When CaAl2P2 [P63/mmc] is calculated with r²SCAN, the electron effective mass in the ab plane is 0.26 m0 and the electron effective mass along the c axis is 2.7 m0.
We ran r2SCAN+U on Ba4FeTi2O10 [Cmce] and found that its electron effective mass along the c axis is 1.8 m0, its electron effective mass along a is 5.3 m0 and its electron effective mass along [010] is 10 m0.
We ran r2SCAN+rVV10 on CsZnAs [P-6m2] and found that its electron effective mass in the ab plane is 0.082 m0 and its electron effective mass along the c axis is 0.32 m0.
We ran r2SCAN+rVV10 on chalcopyrite AgGaSe2 [I-42d] and found that its electron effective mass in the ab plane is 0.11 m0 and its electron effective mass along the c axis is 0.10 m0.
When KGdMnTe3 [Cmcm] is calculated with r2SCAN+rVV10, the electron effective mass along the c axis is 2.9 m0, the electron effective mass along a is 3.2 m0 and the electron effective mass along [010] is 11 m0.
When BaSrMgCl6 [P-31c] is calculated with r2SCAN+rVV10, the electron effective mass in the ab plane is 0.42 m0 and the electron effective mass along the c axis is 0.47 m0.
We ran r2SCAN+rVV10 on C5H4N2O3S2 [P-1] and found that its electron effective mass m* along a direction tilted 19° from the reciprocal axis b* is 1.6 m0, its effective mass of electrons at an angle of 13° to [10−1] is 1.9 m0 and its effective mass of electrons at an angle of 26° to [1−11] is 5.1 m0.
We ran r2SCAN+U on LaCeMo2O8 [I-4] and found that its electron effective mass in the ab plane is 2.9 m0 and its electron effective mass along the c axis is 4.6 m0.
We ran r2SCAN+rVV10 on AgPuCl6 [R-3] and found that its electron effective mass in the ab plane is 44 m0 and its electron effective mass along the c axis is 15 m0.
When lanthanum indate [Imma] is calculated with r²SCAN, the electron effective mass along a is 0.37 m0, the electron effective mass along [010] is 0.45 m0 and the electron effective mass along the c axis is 0.62 m0.
When CsLaTeBr2 [Cmcm] is calculated with r2SCAN+rVV10, the electron effective mass along a is 0.29 m0 and the electron effective mass along the c axis is 0.30 m0.
We ran r2SCAN+rVV10 on C12H28O4P2PtS4 [P-1] and found that its electron effective mass along a is 2.5 m0.